## Li₃TaO₄ (P2/c), Zn dopant on a Li site (site 3 of 3), 1 in 12
r²SCAN results
ΔE_sub: 4.33 eV

## IrSF (R3m), Se dopant on a S site, 1 in 16
rVV10 results
ΔE_sub: 0.54 eV

## In₃GaP₂As₂ (R3m), Se dopant on a P site (site 1 of 4), 1 in 12
PBEsol+D3(BJ) results
remark: doubtful: it includes the strain energy of another functional's geometry
ΔE_sub: 0.00 eV

## LaIrAl₃ (I4mm), Gd dopant on a La site, 1 in 5
PET-OMat-S (machine-learned potential) results
ΔE_sub: 0.15 eV

## BaSn₃S₄ (Pm), Al dopant on a Sn site (site 3 of 3), 1 in 12
HSE06 results
remark: doubtful: it includes the strain energy of another functional's geometry
ΔE_sub: 0.02 eV

## In₂AlAs₃ (Pm), Fe dopant on an Al site (site 1 of 2), 1 in 4
LAK results
remark: doubtful: it includes the strain energy of another functional's geometry
ΔE_sub: 1.78 eV

## Rb₃KAu₂Sb₂ (Pm), Na dopant on a Rb site (site 1 of 3), 1 in 12
PET-MAD-S 1.6 (machine-learned potential) results
ΔE_sub: 0.36 eV

## Cu2ZnGeTe4 (I-42m), Sn substituting for Cu, 1 in 8
r2SCAN+SOC results
remark: doubtful: it includes the strain energy of another functional's geometry
ΔE_sub: 1.68 eV

## BaMgPdAl (R3m), Pb dopant on an Al site, 1 in 8
PBEsol results
ΔE_sub: -0.03 eV

## Sc₈P₃S₄ (C2/m), As dopant on a P site (site 2 of 2), 1 in 6
r²SCAN results
ΔE_sub: 0.38 eV

## Ta₂NbIn₂S₆ (C2), Te dopant on a S site, 1 in 18
optPBE-vdW results
remark: doubtful: it includes the strain energy of another functional's geometry
ΔE_sub: 1.56 eV

## MgSn₄Te₅ (C2/m), Pb dopant on a Sn site (site 2 of 2), 1 in 12
rev-vdW-DF2 results
remark: doubtful: it includes the strain energy of another functional's geometry
ΔE_sub: -0.25 eV

## TaW₃S₄Se₄ (Pm), Sb dopant on a W site (site 3 of 3), 1 in 6
rVV10 results
ΔE_sub: 4.22 eV

## Hf2ZrTiS8 (P1), As substituting for S (site 8 of 8), 1 in 16
SevenNet-0+D3(BJ) (machine-learned potential) results
ΔE_sub: 2.27 eV

## V₂Mn₃CoSi₂ (R3m), Ga dopant on a Co site, 1 in 4
PBEsol results
ΔE_sub: 2.06 eV

## CsHIF7 (P-1), K substituting for Cs, 1 in 4
r2SCAN+SOC results
remark: doubtful: it includes the strain energy of another functional's geometry
ΔE_sub: 0.27 eV

## Li₂FeBr₄ (Cmmm), Ga dopant on a Fe site, 1 in 4
HSE06 results
remark: doubtful: two programs disagree under PBEsol
ΔE_sub: 1.35 eV

## Ga₆PSb₅ (Pmm2), Cd dopant on a Ga site (site 3 of 4), 1 in 24
PET-OMat-S (machine-learned potential) results
ΔE_sub: 0.56 eV

## RbGaPH (P3m1), Ba substituting for Rb, 1 in 9
AM05 results
remark: doubtful: it includes the strain energy of another functional's geometry
ΔE_sub: 0.04 eV

## CoIn₅ (I4/mcm), Cu dopant on a Co site, 1 in 4
MACE-MPA-0 (machine-learned potential) results
ΔE_sub: 0.06 eV

## Ga₃Al₂P₃Sb₂ (R3m), S dopant on a Sb site (next to 4 Ga), 1 in 8
HSE06 results
remark: doubtful: it includes the strain energy of another functional's geometry
ΔE_sub: -0.13 eV

## CaRu₂As₂ (I4/mmm), Sn dopant on an As site, 1 in 10
PBEsol results
ΔE_sub: 0.99 eV

## ordered Cd₀.₅Hg₀.₅S (R3m), Zn dopant on a Hg site, 1 in 7
optB88-vdW results
ΔE_sub: -1.10 eV

## Pt₃B (P6₃22), C dopant on a B site, 1 in 6
PBEsol results
remark: doubtful
ΔE_sub: 2.17 eV